First-principles data

crystal; system; method; remark; result
Ag atom dissolved interstitially in amorphous W39Si23N38; largest interstitial voids as initial sites, relaxed, arithmetic mean over sites; DFT-r2SCAN; a learned potential made the glass; "net Bader charge on Ag in the relaxed resting position 0.16 e; V_Bader(Ag) at the energy minimum 17.5 Å3; on-site magnetic moment of silver in its relaxed configuration 0 μB; relaxed NN distance around Ag 2.24 angstrom"
Zr at the coincidence interface of Al(111) with Ti-terminated TiN(111); substituting on the most open Al site, one solute atom per 0.90 nm², matched at 13:12 surface cells, rotated by 16.1°, TiN strained by -1.7% and -1.7%; DFT-r2SCAN; "not checked against measurements; an idealized interface, with no sites tried inside the TiN; may depend on the cell's size"; segregation energy relative to a substitutional site in bulk Al (negative = favorable segregation) 0.64 eV
pristine (10-10) face of GaN; ordered monolayer of the phosphonic acid C6H6F9O3P (R-PO(OH)2 → RPO3H* + H*, R = 1H,1H,2H,2H-perfluorohexyl, H* on a surface anion), coverage 3.04 molecules nm⁻², 1 per surface cell; rev-vdW-DF2; protons moved, so the layer isn't quite the equation's product; "number of gauche torsions along the tails, N_g 0 per cell; average number of bonds to the surface 2 per molecule; average O–Ga bond length (molecule–surface) 1.85 angstrom"
bcc W bicrystal with C at its Σ3 (110) twist boundary; A = 0.85 nm² per solute; DFT-r2SCAN; not checked against measurements; E_seg^FS (interstitial site in bulk W → most stable site on either fracture surface, negative = bound) -2.40 eV
GaEt3 adsorbed on fluorinated rutile TiO2(110), with 5.2 terminal F and 5.2 bridging F per nm²; coverage 0.87 per nm², reacted: split into GaC4H10 (on F) and C2H5 (on F), 1 Ga-C bond opened; r2SCAN+rVV10; "a self-trapped state could be lower; the gap nearly closes, so it's sensitive to the cell and method; the surface is metastable, as it has a lower form"; "shortest Ga(adsorbate)-F(surface) bond length 1.93 angstrom; shortest C(adsorbate)-F(surface) bond length 1.46 angstrom"
2H-aluminum nitride; germanium-scandium pair (Ge_Al–Sc_Al), charge -1, atom: N with 3 Al at 1.89 to 1.90 Å and 1 Ge at 1.99 Å, 2.0 Å from the defect; PBEsol ΔSCF on r2SCAN geometries; such values missed their lab check; ΔBE(N 1s) vs. defect-free bulk -0.30 eV
amorphous In-Ga-O with In:Ga = 1:5; "O atom (bonded to 3 Ga; 3.08 Å from the defect) at interstitial H (charge -1; as a hydroxyl; nearest metals Ga at 2.2 Å, Ga at 2.3 Å, Ga at 2.3 Å, Ga at 2.6 Å and Ga at 2.7 Å)"; LAK on r2SCAN geometries; "such values missed their lab check; a learned potential made the glass; metals trap two of the electrons, and in HSE06 such forms are almost never as stable as charge +1; includes a lasting rearrangement of the glass"; oxygen-17 quadrupolar coupling C_Q 4.02 MHz
freestanding (011)-oriented ZrO2 thin film 12 cation layers thick, cut from the ferroelectric orthorhombic Pca2_1 phase; polar axis along c, 3 H2O adsorbed on each surface and 1 H⁺ transferred from the positive to the negative surface per 38 Å² cell; LDA on r2SCAN+rVV10 geometries; "not checked against measurements; the bare film is only metastable"; reaction energy per cell of the bare film taking up H2O (negative when exothermic) -11.998 eV
(01-12) InF3 surface; ligand transfer F* + HI → I* + HF, which hands I to a top In atom (originally bonded to 6 F), 1.17 nm² slab cell; r2SCAN+rVV10; -; "I-In separation at the saddle point (bond formed in the reaction) 3.12 angstrom; H-F separation at the saddle point (bond formed in the reaction) 1.68 angstrom; r(H-I) at the TS, bond broken 1.65 angstrom; r(F-In) at the TS, bond broken 2.52 angstrom; ν_imag of the transition state (lower bound) 183 cm⁻¹"
polar orthorhombic (Pca21) Hf0.5Zr0.5O2 with Ba on 6.25% of the cation sites and compensating vacancies on 3.12% of the O sites; (111) thin film, in-plane biaxial strain -2%, one Hf15Zr15Ba2O62 quasirandom supercell, homogeneous ferroelectric switching along the Pbcm path in which O²⁻ penetrates the cation planes; r2SCAN+rVV10; "this method missed its lab check; real films switch at far lower fields"; "ideal coercive field from the steepest point of the switching energy profile, forward 15.1 MV/cm; intrinsic coercive field from the maximum slope of the switching path, backward 16.1 MV/cm"
short-circuited SrRuO3/PbTiO3/SrRuO3 (001) capacitor with a tetragonal P4mm film and SrO-terminated electrodes; 17 cation planes thick, ending in TiO2, cubic perovskite SrRuO3 strained to fit the film, abrupt single-domain model, with Nb in place of all the outermost cations at its top interface, polarized away from the top interface, reached by spontaneous reversal from the opposite polarity, at the interface that the polarization points away from; r2SCAN+rVV10; "not checked against measurements; the film reconstructed here"; "Nb(film)–Sr(electrode) contacts per unit interface area 26.6 per nm²; shortest contact distance between film Nb and electrode Sr atoms 3.51 angstrom; avg. contact length, film Nb to electrode Sr 3.51 angstrom"
gas-phase dissociative electron attachment e⁻ + B(NH2)(NHtBu)2 → B(NH2)(NHtBu)⁻ + NHtBu; -; PBE0-D3(BJ)//ωB97X-D3(BJ); not checked against measurements; reaction threshold energy from thermochemistry at 0 K 4.78 eV